First-principles data

## hydroxylated m-ZrO₂(1̄11) slab with 4.5 bridge-bonded OH per nm² of surface, surface Zr atom (bonded to 6 O, and to Cl of the adsorbate; 1.7 Å below the adsorbate-free surface's top heavy atom) beside reacted HfCp2Cl2 (split into C10H10ClHf (on O) and Cl (on Zr)), surface coverage 0.75 nm⁻²
PBEsol ΔSCF on r2SCAN+rVV10 geometries results
remark: its lab check passed, but had no case like this; its calibration, in a metal, may not carry over; other products may be lower; less sure for a transition metal in a compound
BE(Zr 3d5/2) relative to E_vac of the surface prior to adsorption (single-line experimental calibration): 185.87 eV